DFT results

a parallel bilayer of H-MoTe2 sliding from AbA BcB to AbA CaC stacking, under a vertical pressure of 2 GPa, sites lettered from the bottom, anions in capitals
functional: optB86b-vdW
remark: the same calculation in r2SCAN+rVV10 missed its lab check; sensitive to the choice of valence shells
shear domain wall width (Frenkel-Kontorova model): 2.41 nm

α-cristobalite SiO2(101) with 4.9 Q3 silanols (single Si-OH) per nm², reaction O-HfCl3* + HCOOH → O-HfCl2(O2CH)* + HCl (co-reactant's ligand exchange; following O-H* + HfCl4 → O-HfCl3* + HCl; the grafted Hf is bonded to one O and one OH of the surface), cell cross-section 1.63 nm² parallel to the surface
functional: r2SCAN+rVV10
remark: not checked against measurements
E_ads before reaction (negative = bound): -1.11 eV
net reaction energy including product desorption, from separated reactants to separated products: 0.06 eV
ΔE_rxn from the separated reactants to the separated products, at the most favourable site found: -0.17 eV
product-complex energy relative to the separated reactants (products adsorbed, not yet desorbed): -0.18 eV
desorption energy E_des (gaseous product): 0.24 eV

aqueous cleavage of the Si-N bond of Si(OH)3-NHSiH3 (a cluster model of silicon nitride) by H2O2 (keeping its O-O bond), 3 additional explicit H₂O, etchant at 1 mol L⁻¹, associative reaction path
functional: LC-ωPBE-D3(BJ)/SMD//B3LYP-D4
remark: this method missed its lab check; in ωB97M-V/SMD it lies below a neighboring minimum, so is no barrier from that side
ΔG_TS1 referenced to the separate reactants (Si–O bond making and H transfer, T = 25 °C): 85.0 kJ/mol
ΔG of TS2 vs. separated reactants (H transfer, 25 °C): 80.6 kJ/mol

gaseous YCl⁺, doublet, cation of: yttrium monochloride
functional: ωB97X-D3(BJ)
net Hirshfeld charge on the Y atom: 1.14 e
net Hirshfeld charge on the Cl atom: -0.14 e
spin population (Hirshfeld) of the yttrium atom: 0.98
spin population (Hirshfeld) of the chlorine atom: 0.02

the aqueous equilibrium [TiF(OH)3(H2O)2] ⇌ [TiF(OH)4(H2O)]⁻ + H⁺
functional: PBE0-D3(BJ)/SMD//B3LYP-D4 with 12 explicit outer waters
remark: the same calculation in ωB97M-V/SMD missed its lab check; the method's mean absolute error on like measurements is 2.2 log units
acidity constant pK_a at 25 °C: 5.1

a shorted capacitor of polar (Pca21) Hf0.5Zr0.5O2 (001) between W(110) electrodes, 8 cation planes thick, ordered alloy, bcc W strained to fit the film, abrupt single-domain model, polarization counted from cubic fluorite, with 1/2 O removed and 1/2 F added for each outermost cation at its top interface, at the bottom electrode
functional: PBEsol on r2SCAN+rVV10 geometries
remark: the same calculation in r2SCAN+rVV10 missed its lab check; includes any change in the interface's bonding
n-type Schottky barrier for P away from the electrode relative to P toward it: -0.21 eV

gaseous SnBrI, name: bromoiodotin
functional: B2GP-PLYP-D3(BJ)//ωB97X-D3(BJ)
remark: not checked against measurements; probably a little low, as the bonds to iodine come out too short
E(neutral) − E(anion) with both at the neutral equilibrium geometry: 1.50 eV
first VDE of the corresponding monoanion: 1.81 eV

Ga2O3 with an amorphous structure, O atom (bonded to 2 Ga at 1.79 Å), non-defective cell, melt-quench realization 2
functional: HSE06 on r2SCAN geometries
remark: such values missed their lab check; a learned potential made the glass; the sign means little, as η is near 1
¹⁷O quadrupolar coupling constant C_Q: -4.82 MHz